DFT results

clean RuAl(110) slab, surface Ru atom (bonded to 6 Al and 4 Ru, and to Sn of the adsorbate; level with the adsorbate-free surface's top heavy atom) beside reacted SnCl4 (split into Cl2Sn (on Ru) and 2 × Cl (on Al and Ru)), adsorbed at a surface density of 1.00 × 10¹⁴ per cm² by RPBE ΔSCF on r2SCAN+rVV10 geometries (remark: its lab check passed, but had no case like this; other products may be lower) -> ΔEB(Ru 3d5/2) relative to the substrate line 0.13 eV